Calculated properties

Within r2SCAN, Ca4S3Se (P4/mmm) (remark: without LO-TO splitting) is found to have an ω_max(Γ) of 286 cm⁻¹.
VCr2S6 (P-31m) was studied in rVV10, where its average volume per atom equals 17.9 A^3/atom.
Within HSE06, Mo₂SiP (No. 31) is found to have a near-Fermi-level density of states (DOS, window half-width ≈ 0.2 eV) of 0.452 states/eV per atom.
Within LDA, ScPd₅P (scandium palladium phosphide) (No. 123) is found to have a near-Fermi-level density of states (DOS, window half-width ≈ 0.2 eV) of 0.258 states/eV per atom.
Within PET-OMat-S (machine-learned potential), ScZrCoZn intermetallic (No. 99) (shear strain of +1.5% between the [001] and [100] directions) (remark: without LO-TO splitting) is found to have an ω_max(Γ) of 235 cm⁻¹.
SrPtNi intermetallic (No. 74) was studied in vdW-DF2, where its near-Fermi-level density of states (DOS, window half-width ≈ 0.4 eV) equals 0.794 states/eV per atom.
AgNCO (P21/m) (-4.5% uniaxial strain along [100]) was studied in r2SCAN+D3(BJ), where its wavenumber of the lowest-lying optical phonon at the Brillouin zone centre (negative if imaginary) equals 31.16 cm⁻¹.
Within HSE06, YPdZnGe₂ (yttrium palladium zinc germanide) (No. 119) (remark: doubtful: it includes the strain energy of another functional's geometry) is found to have a formation energy from the elements of -0.77 eV per atom.
Within r2SCAN, Be2CdSe2Te (Cmc21) (remark: without LO-TO splitting) is found to have an ω_max(Γ) of 501 cm⁻¹.
Within r2SCAN-L, RuTeF (No. 156) is found to have a total magnetic moment per atom of 0.33 μ_B/atom.
Within r2SCAN, LaCuZnAl₂ intermetallic (No. 119) (using the LaAuZnAl₂ cell parameters) is found to have a mean NN distance of 2.726 angstrom and an average distance from the Cu site to its 4 nearest neighbors of 2.559 angstrom.
As measured, Si (Fd-3m) has a highest zone-centre phonon of 520 cm⁻¹ (Raman scattering). Within MACE-MPA-0 (machine-learned potential), BC8 elemental silicon (remark: without LO-TO splitting) is found to have an ω_max(Γ) of 314 cm⁻¹.